compound, symmetry, theory, remark, result
ZnInON, Pmc21, r2SCAN meta-GGA, signs depend on the cell's orientation, piezoelectric modulus d15 -8.9 pC/N; piezoelectric modulus d24 -14.8 pC/N; piezoelectric modulus d31 -4.1 pC/N; piezoelectric modulus d32 -5.1 pC/N; piezoelectric modulus d33 9.8 pC/N
monoclinic CuAlSeS, Cc, r2SCAN meta-GGA, signs depend on the cell's orientation, piezoelectric modulus d11 -1.3 pC/N; piezoelectric modulus d12 -0.1 pC/N; piezoelectric modulus d13 0.6 pC/N; piezoelectric modulus d15 -2.1 pC/N; piezoelectric modulus d24 2.2 pC/N; piezoelectric modulus d26 -0.1 pC/N
triclinic V₉S₈, P1, r2SCAN+U and HSE06, signs depend on the cell's orientation, piezoelectric modulus d21 -0.9 pC/N; piezoelectric modulus d22 -1.5 pC/N; piezoelectric modulus d23 -0.1 pC/N; piezoelectric modulus d24 -3.9 pC/N; piezoelectric modulus d25 2.5 pC/N; piezoelectric modulus d26 1.1 pC/N
monoclinic TeO₂, C2, r2SCAN meta-GGA, signs depend on the cell's orientation, piezoelectric modulus d14 -53.8 pC/N; piezoelectric modulus d16 -108 pC/N; piezoelectric modulus d21 -14.9 pC/N; piezoelectric modulus d22 -19.9 pC/N; piezoelectric modulus d23 -3.2 pC/N; piezoelectric modulus d25 -19.5 pC/N
triclinic MnGa₂TeS₃, P1, r2SCAN and HSE06, signs depend on the cell's orientation, piezoelectric modulus d11 -1.6 pC/N; piezoelectric modulus d12 0.8 pC/N; piezoelectric modulus d13 0.0 pC/N; piezoelectric modulus d14 1.8 pC/N; piezoelectric modulus d15 0.4 pC/N; piezoelectric modulus d16 -0.2 pC/N
tetragonal Ag₄HfTe₄, I4̄2m, r2SCAN+rVV10 and r2SCAN, signs depend on the cell's orientation, piezoelectric modulus d14 -13.5 pC/N; piezoelectric modulus d36 -2.3 pC/N
rhombohedral Hf₂Ru₃Sb₂, R3m, r2SCAN meta-GGA, signs depend on the cell's orientation, piezoelectric modulus d15 2.6 pC/N; piezoelectric modulus d22 1.4 pC/N; piezoelectric modulus d31 -0.4 pC/N; piezoelectric modulus d33 0.4 pC/N
orthorhombic Cu₂ZnSiTe₂S₂, Fmm2, r2SCAN meta-GGA, signs depend on the cell's orientation, piezoelectric modulus d15 1.8 pC/N; piezoelectric modulus d24 0.1 pC/N; piezoelectric modulus d31 0.3 pC/N; piezoelectric modulus d32 -0.7 pC/N; piezoelectric modulus d33 2.2 pC/N